Simulation summary

At the DFT-PBEsol level, ordered Sn₀.₁₂₅Si₀.₃₇₅Ge₀.₅ [P3m1, no. 156] (-0.5% (112̄0) biaxial strain) shows an a-axis lattice constant of 3.999 Å, a lattice parameter c of 13.13 Å, a mass density of 4.488 g/cm3, a mean distance to the closest neighbouring atom of 2.420 Å, a smallest first-neighbour distance of tin of 2.514 Å and a longest Sn bond length in the first coordination shell of 2.573 Å.